First-principles data

Calculations on Al2Ga2P3Sb (space group R3m) with r2SCAN (remark: without LO-TO splitting) yield an ω_max(Γ) of 455 cm^-1. With optB86b-vdW, we obtain for ZnSbS3 (space group C2/m) a calculated bandgap energy of 0.29 eV. With PBEsol, we obtain for Al3AgTi2 (space group Cmmm) (+1.5% biaxial strain parallel to (010), zero out-of-plane strain) (remark: without LO-TO splitting) an ω_max(Γ) of 318 cm^-1. With rSCAN, we obtain for Nowotny–Juza MgLiAs a mean atomic volume of 19.6 Å3/atom. With r2SCAN+rVV10, we obtain for NiLaSb (space group P63/mmc) an electronic density of states near the Fermi level (within about 0.2 eV) of 0.422 states/eV per atom. Calculations on Ga2AgLiS4 (space group I-42m) (-1.2% equibiaxial strain in (001)) with PBEsol yield a calculated bandgap energy of 1.52 eV. With PBEsol, we obtain for Zn3Hg2CdTe6 (space group P3m1) an elastic modulus C44 of 15.45 GPa, a Poisson's ratio from the Hill-averaged bulk and shear moduli of 0.328, a polycrystalline P-wave velocity of 3.221 km s⁻¹, a polycrystalline shear wave velocity of 1.629 km s⁻¹ and a Debye temperature derived from elastic moduli of 172.9 K. With HSE06, we obtain for Mg2Ge4S3Se3 (space group Cm) a lowest q = 0 optical phonon frequency ν_opt (minus sign if imaginary) of -54.98 cm^-1. Calculations on InMgCsBr2Cl4 (space group C2) with PET-OMat-S (machine-learned potential) yield a mean atomic volume of 35.2 Å3/atom. With r2SCAN, we obtain for Zn3Rh2La (space group P6/mmm) (uniaxially strained by -1% along [1-100]) a cell length a of 5.396 angstrom, a c of 4.112 angstrom, a ρ of 8.601 g/cm³, a mean nearest-neighbour distance of 2.668 angstrom, a shortest Rh–neighbor distance in the first coordination shell of 2.583 angstrom and a distance from rhodium to the furthest atom in its first coordination sphere of 2.583 angstrom. Calculations on MoNaCs2F6 (space group Fm-3m) with PBEsol yield a lowest q = 0 optical phonon frequency ν_opt (minus sign if imaginary) of 70.34 cm^-1. Calculations on Cs3Ag2Cl2Br3 (space group I4/mmm) with DD-r2SCANH+SOC yield a calculated bandgap energy of 5.40 eV.